r²SCAN+rVV10 run on layered hexagonal AlN co-doped with 8.33 cat% B and 8.33 cat% La, held flat, zero external stress, random alloy modelled by one Al₄₀B₄La₄N₄₈ SQS finished: volume per cation = 21.06 Å^3, ratio of the c to the a lattice parameter = 1.284
LAK on r²SCAN geometries run on cubic SrTiO₃ (Pm-3m) with a 12.5% Zr fraction on the Ti sublattice (2.1×10²¹ cm⁻³), periodically doped with neutral impurities, r2SCAN cell parameters from before doping, excluding SOC (remark: not checked against measurements; forms that distort the whole host were lower) finished: CB velocity ratio (doped/undoped, corrected for zone folding, at the EF expected for 1 e⁻ per dopant) = 1, conduction-band spectral weight after unfolding, at the energy one electron per impurity atom would reach = 95 %, relative Zr weight in conduction-band states at the one-electron-per-dopant filling level = 4.6 %, site-projected conduction-band weight (replaced atom, before doping, at the level reached with one electron per dopant) = 12 %
DFT (PBEsol) run on ruthenium aluminide (RuAl) (Pm3̄m, #221), kink in the [11̄1]-directed step bounding the (110) terrace, unreconstructed vicinal (6 5 2̄) surface, kink spacing 8.6 Å, terrace width 8.0 Å, kink short by 0.5 Al atoms relative to bulk and terraces, mean over Ru atoms with 10 neighbours within 3.09 Å finished: displacement u⊥ from the bulk lattice site (normal to the vicinal plane, positive outwards) = -0.03 Å, average bond length change relative to bulk = -1.1 %, centre of gravity of the occupied d states referenced to the Fermi energy = -1.98 eV
hybrid DFT (HSE06) run on V_O near the orthorhombic Hf₀.₅Zr₀.₅O₂(100)/amorphous Al₂O₃ interface, interface 2, depth 0.1 Å into a-Al₂O₃, CN(Al) = 2, CN(Hf) = 1, CN(Zr) = 1 (remark: one site in one model) finished: total spin moment in charge state 0 = 0.00 μB, closest Al···Hf approach across the vacancy at charge state 0 = 2.94 Å
DFT (r2SCAN) run on diamond cubic Si (Fd-3m), Zn on Si's site next to interstitial O, net spin 1 μB at charge -1 and 0 μB at charge -2 (remark: the pair isn't bound at some charges; one vibration describes it poorly; such values missed their lab check) finished: SHR in charge state -1, from the geometry of charge state -2 = 13, effective vibrational quantum ħΩ at charge -1 along the generalized coordinate Q between charge states -1 and -2 = 21 meV, SHR in charge state -2, from the geometry of charge state -1 = 11, effective vibrational quantum ħΩ at charge -2 along the generalized coordinate Q between charge states -1 and -2 = 24 meV, PL FWHM (0 K, hole capture, initial charge -2) = 0.08 eV
ωB97M-V//ωB97X-D3(BJ) run on gas-phase ion-pair formation e⁻ + TaO(OH)(OtBu)2 → Ta(OH)(OtBu)2⁺ + O⁻ + e⁻ (remark: not checked against measurements) finished: Eth (thermochemical, 0 K) = 12.04 eV
vdW-DF2 run on SiH3(NMe2) adsorbed on bare IrO₂(110), undissociated, 0.83 molecules/nm² (remark: the same calculation in r2SCAN+rVV10 missed its lab check; partly dissociated, with a bond stretched by over 18%; the thin slab distorts; at best metastable, as a reacted form is lower in r2SCAN+rVV10) finished: adsorption energy (negative if bound) = -2.14 eV
harmonic transition-state theory on optB88-vdW//rev-vdW-DF2 run on reaction Si₃H₈* → SiH₃SiH₂* + SiH₃* on Si-terminated NiSi₂(111) precovered with 7.8 CO per nm², simulation cell of 1.15 nm² in the surface plane (remark: the same calculation in rev-vdW-DF2 missed its lab check on clean surfaces' barriers; the surface itself rearranges; the layer rearranges into a lower form than its reference; an adsorbed state may be short-lived; the layer has a lower arrangement that the search missed; counts from the reactant's rearranged layer; the top may be too high, as its layer is in a higher form than the reactant's; the layer is metastable; only an estimate, as no saddle converged) finished: log10 k_fwd (s⁻¹) at 200 °C = -5.3, log10 k_fwd (s⁻¹) at 300 °C = -2.4, log10 k_fwd (s⁻¹) at 400 °C = -0.3
PBEsol on rescaled r²SCAN geometries run on excess oxygen atom in a-Ru₅₀Ti₅₀, mean across simulation boxes, uncorrected for zero-point motion (remark: not checked against measurements; for H in metallic glasses such barriers are mostly above the measured ones; a learned potential made the glass) finished: permeation activation energy (per atom, referenced to gas-phase triplet O₂) = -2.54 eV, activation barrier for diffusion = 1.74 eV
hybrid DFT (HSE06) run on HfSiO4 (I41/amd), Ba on Si's site finished: highest stable defect charge state = 3 e, lowest stable charge state = -2 e
HSE06+rVV10 on r²SCAN+rVV10 geometries run on Pt adatom on freestanding pristine 1H-WSe₂ monolayer, biaxially stretched by 4%, adatom binding site, substrate supercell of 81 atoms finished: highest occupied level relative to vacuum on the atom side = -5.49 eV, E_LUMO − E_vac (atom side) = -4.11 eV
DFT (r2SCAN) run on interstitial H near the interface of amorphous La2O3 on amorphous SiO2, 4.0 Å into the amorphous La2O3 from interface 1, bonded to 1 O at charge +2, bonded to 2 La at charge -1 (remark: one site in one model; the H stays a proton, with its electrons on the stack's own atoms; not converged with the cell's size; a charge may be bound only by the small cell; its depth differs with its charge; the same calculation in HSE06 missed its lab check) finished: Hubbard U of the defect level, U_eff, with q = +1 as the middle charge state = 3.13 eV
optB88-vdW on rev-vdW-DF2 geometries run on unfunctionalized AlN(101̄0), ordered monolayer of the sulfonic acid C4H10O3S (R-SO3H → RSO3* + H*, R = butyl, H* on a surface anion), coverage 4.32 molecules nm⁻², 2 per surface cell (remark: this kind of calculation missed its lab check; such changes were mostly too negative) finished: vacuum level shift ΔE_vac on coating, excluding band bending = -0.24 eV
LAK on r²SCAN geometries run on amorphous In-Ga-Zn oxide (In:Ga:Zn = 1:2:1), H atom (of a hydroxyl; nearest O at 0.979 and 1.91 Å; its O has Zn at 1.95 Å (which has 4 O), Zn at 1.95 Å (4 O), In at 2.64 Å (4 O)) at interstitial H (charge -1; as a hydroxyl; nearest metals Zn at 2.3 Å, Zn at 2.4 Å, Ga at 2.6 Å, Zn at 2.8 Å and Ga at 3.1 Å) (remark: such values missed their lab check, which had only other elements; a learned potential made the glass; metals trap two of the electrons, and in HSE06 such forms are almost never as stable as charge +1) finished: ²H quadrupole coupling constant C_Q = 0.249 MHz, asymmetry ηQ of the quadrupole coupling tensor = 0.10
r²SCAN on HSE06 geometries run on wurtzite GaN (P63mc), Mn on Ga's site next to a vacancy of Ga, charge -2, spin 3/2, about Cs symmetry, nucleus: Ga with 4 N at 1.85 to 1.98 Å, 3.17 Å from the atom with the most spin, mean of 2 alike (remark: may be spin-contaminated; the isotropic part lacks core polarization; in a test radical the isotropic part was over 25% off the all-electron value) finished: ⁶⁹Ga isotropic hyperfine coupling = 25.0 MHz, Ga-69 dipolar hyperfine constant A_dip (A∥ = A_iso + 2A_dip) = 1.45 MHz
DFT (r2SCAN) run on copper (Cu) (Fm3̄m, #225), cleavage along a (100) plane doped with Ga at Cu sites, 3.92 Ga atoms/nm² (1 per 4 primitive surface cells), charge-neutral supercell, cleaved between atomic layers 1.79 Å apart (remark: not checked against measurements) finished: change in unrelaxed cleavage energy per Ga atom with respect to the pristine crystal = -0.42 eV, σ_max of the rigid traction–separation curve = 21.7 GPa, change in peak cohesive stress (σ_max − σ_max,pure)/σ_max,pure = -8.0 %